First-principles data

compound; symmetry; functional; remark; lowest zone-center optical phonon frequency (negative if imaginary) [cm⁻¹]
MgLaYAg; P4mm; SevenNet-0 (machine-learned potential); -; 49.01
TiTaMoRh; F4̄3m, cubic; PET-OMAD-S (machine-learned potential); -; 158.3
Ag₄CuIn; P4/mmm, tetragonal; MACE-MPA-0 (machine-learned potential); -; 51.18
Ti₃Ru₂; P4/mmm, tetragonal; MACE-MPA-0 (machine-learned potential); -; 63.16
BaPd₂Al₅; Immm, orthorhombic; MACE-MPA-0 (machine-learned potential); -; 60.93
Zr₄AlAs; P4/mcc, tetragonal; PET-OMAD-S (machine-learned potential); -; 92.55
Ti₃MoRu₂; P4/mmm, tetragonal; DFT (PBEsol); -; 107.0
BaMoF₆; R3̄, rhombohedral; DFT (PBEsol); -; 19.96
Ba2Sr2Ca3; P-1; DFT (PBEsol); -; 34.34
In2AlPAs2; I-4m2; DFT (PBEsol); -; 56.97
Fe₅Ga; Cmmm, orthorhombic; MACE-MPA-0 (machine-learned potential); -; 108.5
Zr₃TaS₈; R3̄m, rhombohedral; rVV10; -; 53.84
TaWGe₂Si₂; P4/mmm, tetragonal; SevenNet-l3i5 (machine-learned potential); -; 97.93
TiTaW; P3m1, trigonal; SevenNet-0 (machine-learned potential); -; 71.21
ZrCoSi3; Cmmm; DFT (PBEsol); -; 98.89
HfZr3CN3; P4mm; DFT (PBEsol); -; 124.5
La₃Ag₂Zn; P4/mmm, tetragonal; PET-OMAD-S (machine-learned potential); doubtful: it relaxed to a cell whose proportions differ from the given one's by over 8%; 47.70
FeCo5Al6; Cmmm; DFT (PBEsol); -; 168.7
Mg₃Ni₂In₂; R3̄m, rhombohedral; DFT (PBEsol); -; 77.80
ScPd4Ga2Al; R-3m; DFT (PBEsol); -; 61.44
GaMoO4F; P4/nmm; SevenNet-l3i5+D3(BJ) (machine-learned potential); -; -62.89
TiTaNbRh; P4mm, tetragonal; DFT (PBEsol); -; 126.5
Ag₂CdSiSeTe₃; Cm, monoclinic; DFT (PBEsol); -; 27.23
Cs₄RuO₄; I4/m, tetragonal; MACE-MPA-0 (machine-learned potential); not the ground state; 16.31
InBP2; P3m1; PET-OMat-S (machine-learned potential); -; 75.48
CoNi₃Al₃; Imm2, orthorhombic; EAM (force field); doubtful: it relaxed to a cell whose proportions differ from the given one's by over 8%; 58.93
YScAu₂Ga₂; P3̄m1, trigonal; DFT (PBEsol); -; 37.29
Bi₂S₂Te; R3̄m, rhombohedral; rVV10; -; 42.67
V₃WCr; C2/m, monoclinic; DFT (PBEsol); -; 100.0
Ti₆BP₂; P6̄2m, hexagonal; PET-OMat-S (machine-learned potential); -; 201.3
Ba₂Sc₂Sb₂P; I4/mmm, tetragonal; DFT (PBEsol); -; 56.78
BeAg2SnTe4; I-42m; PET-MAD-S 1.6 (machine-learned potential); -; 49.25